amorphous phase of InGaZnO₄ (3 K/ps quench), O atom (bonded to 1 In, 2 Ga and 1 Zn at 1.90 to 2.18 Å), non-defective cell, melt-quench realization 1 | HSE06 on r2SCAN geometries (remark: such values missed their lab check; a learned potential made the glass) | ¹⁷O C_Q: -2.58 MHz
amorphous In-Ga-Zn oxide (In:Ga:Zn = 1:3:6), O atom (bonded to 2 Ga and 2 Zn; 3.15 Å from the defect) at an O vacancy holding one H (charge -1; as H on metal; the missing O was bonded to 1 Ga and 2 Zn; nearest metals Ga at 1.5 Å, Zn at 1.7 Å, Zn at 1.8 Å, Zn at 2.7 Å and Ga at 3.3 Å) | HSE06 on r2SCAN geometries (remark: such values missed their lab check; a learned potential made the glass; metals trap two of the electrons, and in HSE06 such forms are almost never as stable as charge +1) | ¹⁷O C_Q: 2.99 MHz
amorphous multicomponent oxide with In, Ga and Zn cations in a mole ratio of 4:2:3, O atom (bonded to 2 Ga and 1 Zn; 2.68 Å from the defect) at interstitial H (charge -1; as H on metal; nearest metals Ga at 1.8 Å, In at 1.8 Å, Zn at 2.5 Å, In at 2.8 Å and Ga at 2.8 Å) | DFT-r2SCAN (remark: such values missed their lab check; a learned potential made the glass; usually not the lowest form at this charge) | ¹⁷O C_Q: 5.83 MHz | quadrupolar asymmetry parameter ηQ: 0.74
amorphous In-Ga-Zn oxide (In:Ga:Zn = 1:1:2), O atom (bonded to 3 In and 1 Zn at 2.07 to 2.24 Å), defect-free, quenched sample 5 | r2SCAN with semicore states (remark: such values missed their lab check; a learned potential made the glass) | ¹⁷O C_Q: -2.58 MHz
amorphous Ga-Zn oxide (Ga:Zn = 5:1), O atom (bonded to 2 Ga and 1 Zn; 3.32 Å from the defect) (the higher in coupling of 2 such) at an O vacancy holding one H (charge -1; as H on metal; the missing O was bonded to 3 Ga; nearest metals Ga at 1.3 Å, Ga at 2.0 Å, Ga at 2.4 Å, Ga at 3.0 Å and Ga at 3.5 Å) | DFT-r2SCAN (remark: such values missed their lab check; a learned potential made the glass; metals trap two of the electrons, and in HSE06 such forms are almost never as stable as charge +1) | ¹⁷O C_Q: 5.44 MHz | quadrupolar asymmetry parameter ηQ: 0.35
amorphous multicomponent oxide with In, Ga and Zn cations in a mole ratio of 1:1:4, O atom (bonded to 4 Zn; to 3 Zn without the defect; 3.91 Å from the defect) at an O vacancy holding one H (charge -1; as H on metal; the missing O was bonded to 4 Zn; nearest metals Zn at 1.1 Å, Zn at 1.6 Å, Zn at 2.2 Å, Zn at 3.2 Å and Zn at 3.3 Å) | LAK on r2SCAN geometries (remark: such values missed their lab check; a learned potential made the glass; metals trap two of the electrons, and in HSE06 such forms are almost never as stable as charge +1; includes a lasting rearrangement of the glass) | ¹⁷O C_Q: 1.25 MHz
amorphous multicomponent oxide with In, Ga and Zn cations in a mole ratio of 2:2:1, O atom (bonded to 3 In and 1 Zn; 2.48 Å from the defect) at interstitial H (charge +1; as a hydroxyl; nearest metals In at 2.5 Å, In at 2.7 Å, In at 2.7 Å, In at 2.7 Å and Zn at 2.7 Å) | DFT-r2SCAN (remark: such values missed their lab check; a learned potential made the glass; includes a lasting rearrangement of the glass) | ¹⁷O C_Q: 1.42 MHz | quadrupolar asymmetry parameter ηQ: 0.54
amorphous multicomponent oxide with In, Ga and Zn cations in a mole ratio of 1:3:2, O atom (bonded to 2 In, 1 Ga and 1 Zn; 3.76 Å from the defect) at interstitial H (charge -1; as a hydroxyl; nearest metals Ga at 2.4 Å, In at 2.7 Å, In at 2.8 Å, Ga at 3.1 Å and Zn at 3.4 Å) | HSE06 on r2SCAN geometries (remark: such values missed their lab check; a learned potential made the glass; metals trap two of the electrons, and in HSE06 such forms are almost never as stable as charge +1; the sign means little, as η is near 1) | ¹⁷O C_Q: -4.49 MHz
a-InGaO (In:Ga = 1:5), O atom (bonded to 1 In and 2 Ga; 2.30 Å from the defect) at an O vacancy (charge 0; the missing O was bonded to 1 In and 3 Ga; nearest metals Ga at 1.3 Å, In at 2.2 Å, Ga at 2.4 Å, Ga at 3.0 Å and In at 3.5 Å) | HSE06 on r2SCAN geometries (remark: such values missed their lab check; a learned potential made the glass) | ¹⁷O C_Q: 5.25 MHz
In₂O₃ in the amorphous state, O atom (bonded to 4 In; 2.68 Å from the defect) at interstitial H (charge -1; as H on metal; nearest metals In at 1.8 Å, In at 1.9 Å, In at 3.2 Å, In at 3.3 Å and In at 3.4 Å) | LAK on r2SCAN geometries (remark: such values missed their lab check; a learned potential made the glass; usually not the lowest form at this charge; includes a lasting rearrangement of the glass; the sign means little, as η is near 1) | ¹⁷O C_Q: -1.67 MHz
a-InGaO (In:Ga = 3:1), O atom (bonded to 4 In; 3.42 Å from the defect) at an O vacancy (charge +2; the missing O was bonded to 3 In and 1 Ga; nearest metals In at 2.4 Å, In at 2.4 Å, In at 2.7 Å, Ga at 3.0 Å and Ga at 3.5 Å) | DFT-r2SCAN (remark: such values missed their lab check; a learned potential made the glass; includes a lasting rearrangement of the glass) | ¹⁷O C_Q: -2.11 MHz | quadrupolar asymmetry parameter ηQ: 0.65
amorphous multicomponent oxide with In, Ga and Zn cations in a mole ratio of 10:1:1, O atom (neighbours Zn at 1.91 Å (which has 4 O), In at 2.04 Å (5 O), In at 2.10 Å (5 O); 3.45 Å from the defect) at an O vacancy holding one H (charge -1; as H on metal; the missing O was bonded to 2 In and 1 Ga; nearest metals Ga at 2.0 Å, In at 2.7 Å, In at 3.0 Å, In at 3.1 Å and In at 3.4 Å) | LAK on r2SCAN geometries (remark: such values missed their lab check; a learned potential made the glass; it may ionize in a larger cell; metals trap two of the electrons, and in HSE06 such forms are almost never as stable as charge +1; includes a lasting rearrangement of the glass) | ¹⁷O C_Q: 4.75 MHz | quadrupolar asymmetry parameter ηQ: 0.52
amorphous multicomponent oxide with In, Ga and Zn cations in a mole ratio of 2:1:1, O atom (bonded to 4 In at 2.10 to 2.26 Å), non-defective cell, melt-quench realization 5 | HSE06 on r2SCAN geometries (remark: such values missed their lab check; a learned potential made the glass; the sign means little, as η is near 1) | ¹⁷O C_Q: 1.97 MHz
amorphous multicomponent oxide with In, Ga and Zn cations in a mole ratio of 1:4:1, O atom (bonded to 2 Ga and 1 Zn; 3.13 Å from the defect) at an O vacancy holding one H (charge +1; as H on metal; the missing O was bonded to 1 In and 2 Ga; nearest metals Ga at 1.7 Å, Ga at 1.9 Å, In at 2.2 Å, Ga at 3.4 Å and In at 3.4 Å) | DFT-r2SCAN (remark: such values missed their lab check; a learned potential made the glass; the sign means little, as η is near 1) | ¹⁷O C_Q: -3.84 MHz | quadrupolar asymmetry parameter ηQ: 0.98
amorphous multicomponent oxide with In, Ga and Zn cations in a mole ratio of 2:3:1, O atom (bonded to 1 In and 2 Ga at 1.81 to 2.13 Å), non-defective cell, melt-quench realization 1 | LAK on r2SCAN geometries (remark: such values missed their lab check; a learned potential made the glass) | ¹⁷O C_Q: 4.83 MHz
amorphous multicomponent oxide with In, Ga and Zn cations in a mole ratio of 3:2:1, O atom (bonded to 1 In and 2 Ga; 2.86 Å from the defect) at an O vacancy (charge 0; the missing O was bonded to 2 In and 1 Ga; nearest metals In at 1.8 Å, In at 2.3 Å, Ga at 2.6 Å, Ga at 3.0 Å and Ga at 3.3 Å) | HSE06 on r2SCAN geometries (remark: such values missed their lab check; a learned potential made the glass; it may ionize in a larger cell) | ¹⁷O C_Q: 6.06 MHz